DFT results

Formula; Symmetry; Case; Functional; Result
Co₃MgNi₃Sn₆; Cmm2; +0.8% biaxial strain parallel to (001); DFT (PBEsol); volume 15.9 Å³ per atom
InGaSe2; -; sheet, +1% biaxial strain in its plane; PBE+D3(BJ); electron affinity 3.97 eV